{"compound": "C15 EuPt2(100) surface", "system": "outermost layer a half layer of Pt, subsurface Eu", "method": "r²SCAN", "work function φ [eV]": 3.46}
{"compound": "inverse Heusler Fe2NiGa(111) surface", "system": "outermost layer Fe, subsurface Ni", "method": "r²SCAN", "work function φ [eV]": 4.07}
{"compound": "ErCuSn", "space_group": "P63/mmc", "system": "(11-21) surface, ending in half a plane of CuSn over Er", "method": "r²SCAN", "work function φ [eV]": 3.88}
{"compound": "GdFe4Al8(110) surface", "space_group": "I4/mmm", "system": "outermost layer 2 Al, subsurface 2 Al and GdFe2", "method": "r²SCAN", "work function φ [eV]": 4.51}
{"compound": "TlTi5Se8(010) surface", "space_group": "C2/m", "system": "outermost layer TlTi5Se8, subsurface TlTi5Se8", "method": "r²SCAN", "work function φ [eV]": 4.59}
{"compound": "Mn3Pd5(110) surface", "space_group": "Cmmm", "system": "outermost layer Pd, subsurface Mn", "method": "r²SCAN", "work function φ [eV]": 4.31}
{"compound": "SrPt4Ag(110) surface", "space_group": "F-43m", "system": "outermost layer SrPt2Ag, subsurface 2 Pt", "method": "r²SCAN", "work function φ [eV]": 3.40}
{"compound": "Fe5Ga3(110) surface", "space_group": "Cmmm", "system": "outermost layer FeGa, subsurface 2 Fe", "method": "r²SCAN", "work function φ [eV]": 4.11}
{"compound": "FeCo2Ge2(100) surface", "space_group": "Pmma", "system": "outermost layer a half layer of CoGe2, subsurface FeCo", "method": "r²SCAN", "work function φ [eV]": 4.48}
{"compound": "ScRu3C(100) surface", "space_group": "Pm-3m", "system": "outermost layer ScRu, subsurface Ru2C", "method": "r²SCAN", "work function φ [eV]": 4.33}
{"compound": "Ti7VN8(100) surface", "space_group": "Fm-3m", "system": "outermost layer Ti4N4, subsurface Ti3VN4", "method": "r²SCAN", "work function φ [eV]": 2.80}
{"compound": "Zr6FeGa2(10-10) surface", "space_group": "P-62m", "system": "outermost layer Zr, subsurface Ga", "method": "r²SCAN", "work function φ [eV]": 3.74}
{"compound": "Y3Pd3InAl2(011) surface", "space_group": "Amm2", "system": "outermost layer a half layer of In, subsurface YAl", "method": "r²SCAN", "work function φ [eV]": 3.73}
{"compound": "BaRuZn2Ga(110) surface", "space_group": "P4/mmm", "system": "outermost layer a half layer of Zn, subsurface BaRuGa", "method": "r²SCAN", "work function φ [eV]": 3.53}
{"compound": "TiRh4Zn2Al(100) surface", "space_group": "P4/mmm", "system": "outermost layer Rh2ZnAl, subsurface TiRh2Zn", "method": "r²SCAN", "work function φ [eV]": 4.62}
{"compound": "Ti4GaC2(010) surface", "space_group": "Cmcm", "system": "outermost layer a half layer of Ti, subsurface Ti", "method": "r²SCAN", "work function φ [eV]": 3.14}
{"compound": "Ti2ZnC MAX phase(10-10) surface", "system": "outermost layer Zn (out of Ti2Zn), subsurface 2 Ti (out of Ti2Zn) and 2 C", "method": "r²SCAN", "work function φ [eV]": 3.42}
{"compound": "Zr3InC(001) surface", "space_group": "Cmcm", "system": "outermost layer ZrIn, subsurface Zr", "method": "r²SCAN", "work function φ [eV]": 3.93}
{"compound": "Hf3NbC2N2(10-11) surface", "space_group": "R-3m", "system": "outermost layer N, subsurface Hf", "method": "r²SCAN", "work function φ [eV]": 4.44}
{"compound": "Ge5As2Te8(0001) surface", "space_group": "P-3m1", "system": "outermost layer Te, subsurface As", "method": "r2SCAN+rVV10", "work function φ [eV]": 4.34}
{"compound": "Hf6Co16Si7(100) surface", "space_group": "Fm-3m", "system": "outermost layer 4 Co, subsurface Hf4Si3", "method": "r²SCAN", "work function φ [eV]": 4.07}
{"compound": "LaOs2Si2(001) surface", "space_group": "I4/mmm", "system": "outermost layer a half layer of La, subsurface Si", "method": "r²SCAN", "work function φ [eV]": 2.04}
{"compound": "Sc3GaC(100) surface", "space_group": "Pm-3m", "system": "outermost layer ScGa, subsurface Sc2C", "method": "r²SCAN", "work function φ [eV]": 3.24}
{"compound": "ScPd2Zn3(10-10) surface", "space_group": "P6/mmm", "system": "outermost layer ScZn, subsurface Pd", "method": "r²SCAN", "work function φ [eV]": 3.50}
{"compound": "Sr2RhN(001) surface", "space_group": "P4/mmm", "system": "outermost layer Rh, subsurface Sr2N", "method": "r2SCAN+rVV10", "work function φ [eV]": 3.19}
{"compound": "rock-salt dysprosium antimonide(111) surface", "system": "outermost layer a half layer of Sb, subsurface Dy", "method": "r2SCAN+rVV10", "work function φ [eV]": 5.11}
{"compound": "Ca2Pd3In(0001) surface", "space_group": "R-3m", "system": "outermost layer Ca, subsurface 3 Pd", "method": "r²SCAN", "work function φ [eV]": 2.34}
{"compound": "CaVO3(11-1) surface", "space_group": "C2/m", "system": "outermost layer a half layer of CaO, subsurface O", "method": "r²SCAN", "work function φ [eV]": 4.20}
{"compound": "Sr2CuInO3S(102) surface", "space_group": "P4/nmm", "system": "outermost layer O, subsurface In, SrO and Cu", "method": "r²SCAN", "work function φ [eV]": 3.16}
{"compound": "YTiGe", "space_group": "P4/nmm", "system": "(100) surface, ending in YTiGe over YTiGe", "method": "r²SCAN", "work function φ [eV]": 3.49}
{"compound": "Ti4InN(021) surface", "space_group": "Cmcm", "system": "outermost layer a half layer of Ti, subsurface Ti and TiN", "method": "r²SCAN", "work function φ [eV]": 3.26}
{"compound": "C14 WBe2", "space_group": "P63/mmc", "system": "(10-10) surface, ending in 2 Be over 2 Be and W2Be", "method": "r²SCAN", "work function φ [eV]": 4.87}